Calculated properties

non-crystalline InGaZnO4, O atom (bonded to 1 In, 1 Ga and 1 Zn; 2.78 Å from the defect) at an O vacancy holding one H (charge -1; as H on metal; the missing O was bonded to 3 In and 1 Ga; nearest metals Ga at 1.5 Å, Zn at 1.9 Å, Ga at 2.2 Å, Zn at 3.2 Å and Ga at 3.3 Å); LAK on r2SCAN geometries (remark: such values missed their lab check; a learned potential made the glass; metals trap two of the electrons, and in HSE06 such forms are almost never as stable as charge +1); quadrupole coupling C_Q of ¹⁷O: 4.94 MHz